Simulation summary

With DFT-PBE, we obtain for MoSnO4 [Cmmm, #65] (+3.6% shear strain between [010] and [100]) a DOS near E_F (about ±0.4 eV) of 0.407 states/eV per atom, a maximum spin magnetic moment on a single atom of 1.469 Bohr magnetons, a strain-induced change in total energy of 2.059 meV atom⁻¹ and a shear stress component of 1.447 GPa.
With DFT-PBE, we obtain for LiNbO2 [P3m1, #156] a DOS near E_F (about ±0.4 eV) of 0.266 states/eV per atom and a total-energy difference E − E(ordered P63/mmc) of 262.6 meV atom⁻¹.